At the PET-OMat-S (machine-learned potential) level, a sheet of WMoSeSTe2 shows an E$_{mix}$ (reference: WMoS$_2$Te$_2$ and WMoSe$_2$Te$_2$ sheets of the same type) of -1.776 meV/atom.